Computed values

compound & case & method & remark & transition-state energy relative to the gas-phase reactant [eV] \\
\hline
reaction Ru(C2H5)Cp(CO)2* → RuCp(CO)2* + C2H5* on Ru(0001) precovered with 5.0 C2H5 per nm² & 1.59 nm² of surface per periodic cell & r2SCAN+rVV10//rev-vdW-DF2 & the same calculation in rev-vdW-DF2 missed its lab check on clean surfaces' barriers; the layer rearranges into a higher form than its reference, and a lower one may exist; the search may have missed a lower arrangement of the layer; any barrier to entering the layer is left out & -0.87 \\
decomposition of (CH₃)₂NNH₂* into CH₃N(CH₂)NH₂* and H* over Ir(111) with MeCp preadsorbed at 1.9 × 10¹⁴ cm⁻² & 1.61 nm² of surface per periodic cell & RPBE//rev-vdW-DF2 & any barrier to entering the layer is left out & 1.11 \\
loss of one H atom from adsorbed CH₃CH₂I to the Mo(110) surface, leaving CH₂CH₂I* and H*, at a fluorine precoverage of 10.7 atoms per nm² & 1.12 nm² of surface per periodic cell & RPBE//rev-vdW-DF2 & the layer has a lower arrangement that the search missed; the barrier may be too high, as the path starts above the reactants' lowest state; the layer rearranges into a higher form than its reference, and a lower one may exist; any barrier to entering the layer is left out & 1.27 \\